Formula & Symmetry & Functional & Remark & Result \\
\hline
W2TiSe6 & #187 & DFT-HSE06 & doubtful: so small a gap may close between the k-points & calculated band gap 0.06 eV \\
Pt2CuAgGa4 & Pm & DFT-HSE06 & - & formation energy -0.41 eV atom⁻¹ \\